DFT results

r2SCAN+rVV10//rev-vdW-DF2 run on reaction Mo(CH2CHCH2)Cp(CO)2* + H* → Mo(CH2CHCH2)(CO)2* + CpH* on Mo(110) precovered with 11.4 H per nm², cell cross-section 1.75 nm^2 (remark: the same calculation in rev-vdW-DF2 missed its lab check on clean surfaces' barriers; the barrier may be too high, as the path starts above the reactants' lowest state; only an estimate, as no saddle converged; the clean surface's cell may differ in width; the clean surface's value is doubtful; it binds differently on the clean surface) finished: difference in gas-referenced transition-state energy between the covered and clean surfaces (covered − clean) = 2.00 eV
HSE06 ΔSCF on r2SCAN geometries run on amorphous GaZnO_x (Ga/Zn = 2/1), Ga atom (with a share of the trapped electrons; neighbours O at 1.83, 1.83 and 2.00 Å; nearest metal Ga at 2.42 Å; 1.48 Å from the defect) at an O vacancy with one H 3.6 Å away (charge -1; as H on metal; the missing O was bonded to 2 Ga and 1 Zn; the metals nearest to the vacant site are Ga at 1.5 Å, Ga at 1.6 Å, Zn at 2.1 Å, Ga at 3.2 Å and Ga at 3.2 Å) (remark: not checked against measurements; a learned potential made the glass; metals trap two of the electrons; includes a lasting rearrangement of the glass; without the cell's charged background, about 0.2 eV higher per unit of positive charge) finished: Ga 2p core-level shift (CLS) from the mean Ga binding energy in the pristine film = -0.90 eV